DFT results

We ran HSE06 on In substituting for Al near the a-Al2O3/a-InGaZn4O7 interface (z = 0.9 Å into a-Al2O3 (z = 0 at interface 1), bonding neighbors: 4 O) (remark: one site in one model; shallow levels aren't counted) and found that its stable charge state at the a-InGaZn4O7 VBM is 1 e and its equilibrium charge state at EF = EC in a-InGaZn4O7 is 0.00 e.
We ran r2SCAN-D4//ωB97X-D3(BJ) on the gas-phase ion-pair formation e⁻ + nBuOH → CH3CH2CH2CHOH⁺ + H⁻ + e⁻ (parent molecule: 1-butanol) (remark: not checked against measurements) and found that its thermodynamic energy threshold E_thr at 0 K is 9.62 eV.
When a Cl atom (bonded to Ru of the surface) of intact adsorbed SOCl2 on clean (110) surface of RuAl (coverage 1.00 × 10¹⁴ cm⁻²) is calculated with RPBE ΔSCF on r2SCAN+rVV10 geometries (remark: its lab check passed, but had no case like this; partly dissociated, with a bond stretched by over 18%; at best metastable, as a reacted form is lower), the Fermi-referenced Cl 2p3/2 XPS binding energy calibrated to a single measured peak is 197.88 eV.
We ran r2SCAN+rVV10 on the etch step (*Si)3Si(OH) + HF(g) → (*Si)2SiF(OH) + *SiH (HF breaking the Si-Si back bond) on Si(111):H (1 H per top Si) (1.15 nm² surface cell) (remark: this method missed its lab check on barriers) and found that its activation barrier relative to the adsorbed reactants is 1.84 eV, its ETS (relative to separated reactants) is 1.40 eV and its Ea,rev is 1.96 eV.
When wurtzite AlN with 8.33% Be and 8.33% Ti on the cation sublattice (stress-free, Al40Be4Ti4N48 SQS supercell, one configuration, monodomain) is calculated with PBEsol (remark: the same calculation in r2SCAN+rVV10 missed its lab check), the piezoelectric tensor component d33 is 8.7 pm/V, the piezoelectric tensor component d31 is -3.2 pm/V, the piezoelectric tensor component d15 is -2.4 pm/V and the substrate-clamped piezoelectric response d33,f along c is 6.19 pm/V.
We ran transition-state theory on optB88-vdW//r2SCAN+rVV10 on the reaction Ru(chd)(CO)3 → Ru(chd)(CO)2* + CO (Ru(chd)(CO)3 = tricarbonyl(1,3-cyclohexadiene)ruthenium) at a full inhibitor layer of acetylacetone (enol) (bound by Hacac + NH2* → C5H7O2* + NH3; 3.4 per nm²), less one molecule per cell, on a-Si3N4 with 4.3 NH2/nm² and 4.3 NH/nm² (A = 1.16 nm², P = 10 Pa) (remark: not checked against measurements; a lower path may exist; from a constrained structure, not a true saddle; its edge-sharing tetrahedra may be unusually reactive; one patch of a glass that a learned potential made; the slab has a lower form; with estimated vibrations) and found that its base-10 logarithm of the per-site net rate in s⁻¹ at 150 °C, assuming no competing reactions is -17.1, its base-10 logarithm of the per-site net rate in s⁻¹ at 250 °C, assuming no competing reactions is -14.0 and its base-10 logarithm of the per-site net rate in s⁻¹ at 350 °C, assuming no competing reactions is -11.8.
We ran HSE06 on a nearest-neighbor H_i–As_Si pair in α-quartz SiO2 in P3221, #154 (net spin moment: 0 μB for charge 0, 1 μB for charge -1) (remark: it has rearranged away from the named sites; one charge is never the lowest (negative U); such energies were too low in their lab check) and found that its vertical absorption energy for exciting an electron from the defect at charge -1 to the conduction band is 3.47 eV and its vertical emission energy for radiative hole capture at charge state -1 is 4.35 eV.
We ran CCSD(T)//ωB97X-D3(BJ) on the gas-phase DEA reaction IrO2 + e⁻ → IrO⁻ + O (remark: not checked against measurements; some of this molecule's thresholds have a large triples correction) and found that its thermodynamic energy threshold E_thr at 0 K is 3.54 eV.
When As_C in 3C-SiC in F-43m, #216 (Δμi = 0 for all elements, relative to the elemental phases) is calculated with r2SCAN with HSE06 band edges (remark: not converged with the cell's size; not checked against measurements), the energy of defect formation with the Fermi level at the gap centre is 2.64 eV and the stable charge state q at midgap EF is 1 e.
We ran rev-vdW-DF2//r2SCAN+rVV10 on adsorption structure of SiHCl3 on bare, non-hydroxylated α-Al2O3(0001) (coverage 0.73 per nm², reacted: split into SiHCl2 (on Al and O) and Cl (on Al), 1 Si-Cl bond opened) (remark: not checked against measurements; other products may be lower) and found that its adsorption energy of the reacted state relative to the gas-phase molecule (negative if exothermic) is -2.00 eV.
We ran PBE0-D3(BJ) on gaseous ZnCl(NSi2H6) (NSi2H6: disilylamido) and found that its molecular dipole is 0.99 D, its energy of the highest occupied molecular orbital is -7.72 eV, its calculated HOMO–LUMO gap is 6.24 eV, its ZPVE is 150.7 kJ mol⁻¹, its S°_298 is 398 J/(mol K) and its strongest IR band position (harmonic) is 945 cm^-1.
We ran r²SCAN on cubic CoSi2 in Fm-3m, #225 (cubic fluorite, under negative hydrostatic pressure) (remark: not checked against measurements) and found that its ideal strength under isotropic triaxial tension (first maximum of the Cauchy stress) is 29.0 GPa, its average engineering linear strain at the stress maximum is 14 % and its σ_ideal/(3B) is 0.049.
When a Ga atom (bonded to 4 O; 3.78 Å from the defect) at an O vacancy (charge +2; the missing O was bonded to 1 In, 1 Ga and 1 Zn; nearest metals Zn at 2.0 Å, In at 2.3 Å, Ga at 2.5 Å, Zn at 3.1 Å and In at 3.3 Å) in amorphous InGaZnO4 (cooled at 270 K/ps) is calculated with r²SCAN (remark: not checked against measurements; a learned potential made the glass; without the cell's charged background, about 0.2 eV higher per unit of positive charge; with the core hole its sign may differ), the initial-state Ga 1s binding energy relative to the average for gallium in the defect-free film is 0.03 eV and the ΔEB(Ga 1s, initial state) with respect to the same site in the defect-free cell is 0.16 eV.
We ran r2SCAN-D4//ωB97X-D3(BJ) on the gas-phase dissociative electron attachment e⁻ + SrF2 → SrF + F⁻ (remark: not checked against measurements) and found that its thermodynamic energy threshold E_thr at 0 K is 2.61 eV.
When the gas-phase dissociative ionization e⁻ + ZrEtCl → ZrCl⁺ + C2H5 + 2 e⁻ is calculated with ωB97M-V//ωB97X-D3(BJ) (remark: not checked against measurements; a ground state's spin is unsure), the thermodynamic energy threshold E_thr at 0 K is 9.48 eV.
We ran RPBE on r2SCAN+rVV10 geometries on a wurtzite-phase Al0.67Sc0.33N (0001) layer between two grounded N-terminated HfN (111) contacts (8-cation-plane alloy slab with ordered zigzag chains of the minor cation, HfN in the NaCl structure epitaxially strained to the slab, atomically abrupt contacts, no domain walls) (remark: the same calculation in HSE06 missed its lab check; an electrode reconstructed) and found that its n-type SBH (polarization away from the interface) is 1.72 eV, its conduction-band offset from the electrode Fermi level (P toward the interface) is 0.97 eV, its φBp at the interface where P points from the electrode into the film is 1.06 eV and its hole barrier Φh at the interface with positive bound polarization charge is 1.82 eV.
We ran PBEsol ΔSCF on r2SCAN+rVV10 geometries on a Ta atom (bonded to 5 N, and to 4 Mo of the surface) of intact adsorbed Ta(NMe2)5 on adsorbate-free Mo (110) facet (coverage 0.89 × 10¹⁴ cm⁻²) (remark: not checked against measurements; partly dissociated, with a bond stretched by over 18%; at best metastable, as a reacted form is lower; less sure for a transition metal in a compound) and found that its core-level Ta 4f7/2 binding-energy shift (relative to Ta bonded to 5 N in gaseous Ta(NMe2)5, after adding the adsorbate-free surface's work function) is -0.60 eV.
When zirconium antisite on the aluminum site paired with aluminum interstitial in orthorhombic AlZr in Cmcm, #63 (most stable configuration found) is calculated with r²SCAN, the Ω_rel (supercell size: 96 sites) is 27.7 Å3.
When the reaction [C5H7O2]* + Ru(tmm)(CO)3 → [C5H7O2]Ru(tmm)(CO)2* + CO (Ru(tmm)(CO)3 = tricarbonyl(trimethylenemethane)ruthenium) at a full inhibitor layer of acetylacetone (enol) (bound by Hacac + OH* → C5H7O2* + H2O; 2.0 per nm²) on OH-terminated amorphous TiO2 (4.1 OH nm⁻²) (1.46 nm² supercell) is calculated with ωB97M-V//r2SCAN+rVV10 (remark: not checked against measurements; one patch of a glass that a learned potential made), the apparent activation energy relative to the separated reactants is 0.80 eV, the activation energy from the adsorbed state is 1.68 eV, the adsorbed-product state energy with respect to the isolated reactants is 0.61 eV and the reaction energy from the separated reactants to the separated products is 0.83 eV.
When an inhibitor layer of HCOOH (bound by HCOOH → CHO2* + ½ H2) on bare Cu(111) (1.48 nm² cell) is calculated with r2SCAN+rVV10 (remark: this method missed its lab check on layers' densities and losses), the mean reaction energy of the molecules added between 0 and 0.7 per nm² is -0.81 eV, the mean reaction energy of the molecules added between 0.7 and 1.3 per nm² is -0.86 eV, the mean reaction energy of the molecules added between 1.3 and 2 per nm² is -0.94 eV, the mean reaction energy of the molecules added between 2 and 2.7 per nm² is -0.87 eV, the mean reaction energy of the molecules added between 2.7 and 4 per nm² is -0.86 eV and the mean reaction energy of the molecules added between 4 and 4.7 per nm² is -0.82 eV.
We ran BEEF-vdW on rescaled rev-vdW-DF2 geometries on Mg_Si in CoSi(100) (Co/Si-terminated, site depth 0.6 Å) (remark: the same calculation in rev-vdW-DF2 missed its lab check on pure metals; the clean slab may be magnetic) and found that its formation energy of substitutional Mg on the Si site (referenced to the elemental solids) is 0.95 eV.
When the gas-phase DEA reaction WHF4 + e⁻ → WF4⁻ + H is calculated with r2SCAN-D4//ωB97X-D3(BJ) (remark: not checked against measurements), the thermodynamic energy threshold E_thr at 0 K is 0.51 eV.
We ran HSE06 on a nearest-neighbor H_i–V_N pair in sinoite (Si2N2O) (charge +1, spin 1/2, about C1 symmetry, nucleus: N with 3 Si at 1.69 to 1.74 Å, 1.69 Å from the atom with the most spin) (remark: this charge is never the stable one) and found that its ¹⁴N HFC principal value Aii (lowest in magnitude) is 10.7 MHz, its ¹⁴N HFC principal value Aii (second largest in magnitude) is 10.8 MHz, its ¹⁴N hyperfine A-tensor eigenvalue with the largest absolute value is 24.5 MHz and its core polarisation term of the ¹⁴N isotropic HFCC is -4.29 MHz.
We ran PBEsol on the band of the bend of SiH bonded to two Ge and Si (4 modes per cell) at the reacting site before the step Si-H* + Hf(NMe2)4 → Si-Hf(NMe2)3* + HNMe2 on Si0.5Ge0.5(100)-(2×1), with one H on each dimer atom (1.2 nm² cell) (remark: one random arrangement of the alloy) and found that its intensity-weighted band centre (harmonic) is 581 cm^-1.
We ran RPBE on Pd_Al in θ-Al2Cu (remark: not checked against measurements) and found that its lowest eigenvalue of the elastic dipole tensor (positive for lattice expansion) is -4.8 eV, its second-largest principal component of the elastic dipole tensor (positive if the defect expands the lattice) is -0.9 eV and its highest principal component of the elastic dipole tensor, P_max (positive for expansion of the host) is 1.5 eV.
When gaseous SeMe(CF3) (name: methyl(trifluoromethyl)selenium) is calculated with binary-encounter-Bethe (BEB) theory on Hartree-Fock orbitals with an ωB97M-V threshold (remark: not checked against measurements), the Maxwell-averaged electron ionisation rate coefficient ⟨σv⟩ at Te = 2 eV is 2.6e-16 m³/s, the Maxwell-averaged electron ionisation rate coefficient ⟨σv⟩ at Te = 3 eV is 1.9e-15 m³/s, the Maxwell-averaged electron ionisation rate coefficient ⟨σv⟩ at Te = 5 eV is 1.2e-14 m³/s and the Maxwell-averaged electron ionisation rate coefficient ⟨σv⟩ at Te = 10 eV is 6.2e-14 m³/s.
We ran PBEsol on trigonal La2O3 in P-3m1, #164 (A-type structure, in tension along [10-10], other stresses relaxed) (remark: not checked against measurements) and found that its ε_eng at peak tensile stress is 23.8 %.
We ran rev-vdW-DF2 on the band of the antisymmetric C-H stretch of CH3 bonded to N (the higher in wavenumber of 2 such; 3 modes per cell) at the reacting site after the step O-H* + Hf(NMe2)4 → O-Hf(NMe2)3* + HNMe2 on (2×1)-reconstructed Ge(100) surface with each dimer capped by one OH and one H and all OH on the same side of the row (cell area 1.3 nm²) (remark: not checked against measurements; the product may have lower forms) and found that its surface-normal component of the infrared intensity per cell is 2.8 km/mol.
We ran r²SCAN on a nearest-neighbor V_O–V_Mg pair in MgO (net charge -2 e) (remark: leaves out electrons in basins with no nucleus) and found that its Mg Bader charge averaged over 4 atoms located 2.3 Å from the center of the defect is 1.62 e, its O Bader charge averaged over 4 atoms located 2.5 Å from the center of the defect is -1.65 e, its Bader charge of one Mg atom 3.1 Å from the defect center (lower value of the 2 types at that distance) is 1.61 e, its average Bader charge of 3 Mg atoms 3.1 Å from the defect center (higher-valued of 2 types at that distance) is 1.67 e, its Bader partial charge q on one oxygen atom lying 3.3 Å from the defect center is -1.64 e and its Mg Bader charge averaged over 3 atoms located 3.7 Å from the center of the defect is 1.67 e.
We ran PBEsol on rutile TiO2–ZrO2 with (100) superlattice ordering (3 and 1 cation planes in turn, stress-free, space group P2, the ideal rutile cell's axes, single domain at 0 K and fixed strain) (remark: the same calculation in r2SCAN+rVV10 missed its lab check; the cell is polar, so this may be a frozen ferroelectric's response; undoped rutile TiO2 comes out much too soft) and found that its out-of-plane dielectric constant between fields of ±1 MV/cm is 71.3, its out-of-plane polarisation induced by a field of 1 MV/cm is 6.22 μC cm⁻² and its dielectric energy density under a field of 1 MV/cm applied normal to the layers is 3.10 J/cm³.
When CH3NC(CH2)O on the (10-11) surface of ruthenium is calculated with rev-vdW-DF2, the d_min(C–Ru), adsorbate C to surface Ru is 2.17 Å, the d_min(O–Ru), adsorbate O to surface Ru is 2.04 Å, the d_min(N–Ru), adsorbate N to surface Ru is 2.08 Å, the C–C bond length in the adsorbate is 1.45 Å, the C–O bond length in the adsorbate is 1.32 Å and the largest C-N bond length inside the adsorbate is 1.48 Å.
When an In atom (bonded to 4 O; 3.20 Å from the defect) at interstitial H (charge +1; as a hydroxyl; nearest metals Zn at 2.5 Å, In at 2.7 Å, In at 2.8 Å, In at 3.2 Å and In at 3.2 Å) in amorphous In-Ga-Zn-O (In:Ga:Zn = 2:1:1) is calculated with r²SCAN (remark: not checked against measurements; a learned potential made the glass; without the cell's charged background, about 0.2 eV higher per unit of positive charge; with the core hole its sign may differ), the initial-state In 1s binding energy relative to the average for indium in the defect-free film is 0.57 eV and the ΔEB(In 1s, initial state) with respect to the same site in the defect-free cell is 0.12 eV.